First-principles data

Compound, Symmetry, Case, Theory, Result
PbSn4Se5, I4/mmm, "(100) surface, 8.5 Å film", r2SCAN meta-GGA, ⟨d_NN⟩ 2.785 angstrom; slab thickness d between the centres of the outermost atoms 6.817 angstrom; shortest interatomic distance 2.769 angstrom
wolfram(110), -, d_slab = 15.6 Å, DFT (PBEsol), ⟨d_NN⟩ 2.696 angstrom; slab thickness d between the centres of the outermost atoms 13.23 angstrom; shortest interatomic distance 2.670 angstrom
anatase-type stannic oxide(001), "I4₁/amd, #141", d_slab = 5.2 Å, DFT (PBE), ⟨d_NN⟩ 2.090 angstrom; slab thickness d between the centres of the outermost atoms 3.753 angstrom; shortest interatomic distance 2.080 angstrom
zircon-type ZrSiO₄(110), -, d_slab = 7.1 Å, DFT (PBE), ⟨d_NN⟩ 1.734 angstrom; slab thickness d between the centres of the outermost atoms 6.604 angstrom; shortest interatomic distance 1.639 angstrom
Pb3Sn2SeTe4, I4mm, "(100) surface, 6.7 Å film", DFT (PBEsol), ⟨d_NN⟩ 2.877 angstrom; slab thickness d between the centres of the outermost atoms 4.507 angstrom; shortest interatomic distance 2.557 angstrom
CsKF2, P4/mmm, "(110) surface, 8.8 Å film", DFT (PBE), ⟨d_NN⟩ 2.778 angstrom; slab thickness d between the centres of the outermost atoms 6.184 angstrom; shortest interatomic distance 2.624 angstrom
Mg3Cd, P63/mmc, "(10-11) surface, 11.0 Å film", DFT (PBEsol), ⟨d_NN⟩ 3.026 angstrom; slab thickness d between the centres of the outermost atoms 10.61 angstrom; shortest interatomic distance 2.961 angstrom
CoNiCu, -, "(100) film, about 12 Å thick ({0001} on the underlying hexagonal axes), with Ir for the outermost Co", DFT (PBEsol), ⟨d_NN⟩ 2.425 angstrom; thickness t measured between outermost atomic centres 10.43 angstrom; distance from a substituted site to the nearest host atom in the film 2.476 angstrom
hexagonal boron monoarsenide, "P6₃/mmc, #194", "two-dimensional structure, number of layers: 3", rev-vdW-DF2, ⟨d_NN⟩ 1.956 angstrom; thickness t measured between outermost atomic centres 7.320 angstrom; average layer spacing d_avg 3.656 angstrom
rock-salt potassium fluoride(001), -, d_slab = 15.9 Å, DFT (PBEsol), ⟨d_NN⟩ 2.632 angstrom; slab thickness d between the centres of the outermost atoms 13.24 angstrom; shortest interatomic distance 2.617 angstrom
orthorhombic In₂NP(100), "Pmn2₁, #31", d_slab = 5.7 Å, DFT (PBEsol), ⟨d_NN⟩ 2.215 angstrom; slab thickness d between the centres of the outermost atoms 4.694 angstrom; shortest interatomic distance 2.074 angstrom
monoclinic Be₃ZnSTeSe₂(010), "Cm, #8", d_slab = 15.2 Å, DFT (PBE), ⟨d_NN⟩ 2.219 angstrom; slab thickness d between the centres of the outermost atoms 14.66 angstrom; shortest interatomic distance 2.030 angstrom
orthorhombic Ni₃Sn(100), "Pmmn, #59", d_slab = 4.2 Å, DFT (PBEsol), ⟨d_NN⟩ 2.484 angstrom; slab thickness d between the centres of the outermost atoms 2.586 angstrom; shortest interatomic distance 2.431 angstrom
tetragonal VMnN(110), "I4₁md, #109", d_slab = 5.6 Å, DFT (PBE), ⟨d_NN⟩ 1.858 angstrom; slab thickness d between the centres of the outermost atoms 4.328 angstrom; shortest interatomic distance 1.788 angstrom
cuprite dicopper oxide(111), -, d_slab = 9.8 Å, r2SCAN meta-GGA, ⟨d_NN⟩ 1.839 angstrom; slab thickness d between the centres of the outermost atoms 8.689 angstrom; shortest interatomic distance 1.813 angstrom
orthorhombic Ca₂GaSn(010), "Amm2, #38", d_slab = 9.1 Å, DFT (PBEsol), ⟨d_NN⟩ 2.901 angstrom; slab thickness d between the centres of the outermost atoms 6.589 angstrom; shortest interatomic distance 2.679 angstrom